* MgScNO in Pmma: SevenNet-0 (machine-learned potential) incompressibility 135 GPa
* Sr₄Bi₂O in I4mm: DFT (r2SCAN) static relative permittivity 20.0
* Ti₂CuGe in P4/mmm, (001) biaxial strain, ε_∥ = +1%, ε_⊥ = 0: optB88-vdW DOS near E_F (about ±0.2 eV) 1.024 states/eV per atom, mean Fermi velocity ⟨v_F⟩ 2.467 10⁵ m/s, E_strain 2.188 meV per atom, half-trace of the in-plane stress tensor (compression negative) 2.516 GPa
* ordered Sb₂S₀.₅Se₁.₅Te in R3m: r2SCAN+D3(BJ) a-axis lattice constant 4.091 Å, cell length c 58.59 Å, calculated density 5.931 g cm⁻³, nearest-neighbor distance averaged over all atoms 2.862 Å
* chalcopyrite AgInSe2 in I-42d, -4.5% uniaxial strain along [110], other dimensions held: DFT-PBEsol E_strain 13.96 meV per atom, uniaxial stress (tension positive) -3.667 GPa
* TiTaW2Mo4 in P4/mmm: PET-MAD-S 1.6 (machine-learned potential) elastic modulus C44 79.46 GPa, Poisson's ratio (Voigt–Reuss–Hill average) 0.301, longitudinal sound speed in the polycrystalline material 4.935 km/s, speed of sound (shear waves, polycrystal) 2.632 km/s, Debye temperature from elastic constants 346.9 K
* WCu₄Al in Cmmm: hybrid DFT (HSE06) DOS near E_F (about ±0.2 eV) 0.389 states/eV per atom
* ordered Hf₀.₅Zr₀.₅Mo in P4/mmm: OFR2 mean atomic volume 18.0 Å3/atom
* Nb2VB4 in Immm: PET-OMAD-S (machine-learned potential) Hill-averaged shear modulus G_H 186.8 GPa, Hill Young's modulus E_H 447.3 GPa, Poisson's ratio (Voigt–Reuss–Hill average) 0.197, longitudinal sound speed in the polycrystalline material 8.531 km/s, speed of sound (shear waves, polycrystal) 5.239 km/s, Debye temperature from elastic constants 805.6 K
* Sr2TiGeO6 in Fm-3m: HISS theoretical E_g (direct) 5.292 eV, Hill-averaged shear modulus G_H 136.9 GPa, Hill Young's modulus E_H 338.3 GPa, Poisson's ratio (Voigt–Reuss–Hill average) 0.236, longitudinal sound speed in the polycrystalline material 8.248 km/s, speed of sound (shear waves, polycrystal) 4.850 km/s
* Cs2ZnO2 in I4/mmm: PET-OMat-S (machine-learned potential) lowest zone-centre optic mode frequency (negative when imaginary) 50.52 cm^-1
* CsLiSeO4 in F-43m: AM05 static relative permittivity 8.0
* MgGaAlSeS₂Te in P1, (001) in-plane biaxial strain of +0.8%: DFT (r2SCAN) longest S–X distance (X = first-shell neighbor) 2.496 Å, perpendicular strain ε_⊥ along the (001) normal -1.019 %
* Ti₂Co₃Al in Cmmm: PBEsol+DMFT largest screened d-shell local moment in the paramagnetic phase 0.401 Bohr magnetons, largest instantaneous d-electron local moment 1.602 Bohr magnetons, quasiparticle mass enhancement 1.635
* CaMg2P2 in P-3m1: DFT-PBEsol elastic modulus C33 99.11 GPa, elastic modulus C44 48.76 GPa, highest zone-center phonon frequency of the computed cell 327.6 cm^-1, Poisson's ratio (Voigt–Reuss–Hill average) 0.209, longitudinal sound speed in the polycrystalline material 7.072 km/s, speed of sound (shear waves, polycrystal) 4.290 km/s
* SrCa₂O₃ in P-3m1, 6 GPa: HSE06+BSE refractive index n at 589 nm with electron-hole interaction 2.029
* ordered Sn₀.₇₅Ge₀.₂₅O₂ in P-4m2, (110) in-plane biaxial strain of +1%: hybrid DFT (HSE06) theoretical E_gap 2.73 eV
* Nb2WAu2 in I4/mmm: DFT (r2SCAN) mean atomic volume 17.2 Å3/atom
* CaSn₂Sb in P4/mmm, (001) in-plane biaxial strain of -4.5%: DFT (r2SCAN) DOS near E_F (about ±0.2 eV) 0.458 states/eV per atom, half-trace of the in-plane stress tensor (compression negative) -2.943 GPa
* NbV₂Si in Ama2: PET-OMat-S (machine-learned potential) Hill-averaged shear modulus G_H 57.15 GPa, Hill Young's modulus E_H 154.3 GPa, Poisson's ratio (Voigt–Reuss–Hill average) 0.350, longitudinal sound speed in the polycrystalline material 6.212 km/s, speed of sound (shear waves, polycrystal) 2.983 km/s, Debye temperature from elastic constants 410.4 K
* ordered Cd₀.₅Mg₀.₅S₀.₂₅Te₀.₇₅ in P3m1: DFT (r2SCAN) average electron effective mass 0.18 mₑ
* CoRh2Pt in I-4m2: HSEsol (remark: without LO-TO splitting) top zone-centre optical mode 267 cm^-1
* BaSrLaRuO₆ in R3, uniaxially strained by +3% along [11-20], zero transverse strain: DFT-PBEsol (remark: not the ground state) lowest zone-centre optic mode frequency (negative when imaginary) 90.06 cm^-1
* Be2ZnSe2Te in I-4m2: DFT (r2SCAN) lowest zone-centre optic mode frequency (negative when imaginary) 84.30 cm^-1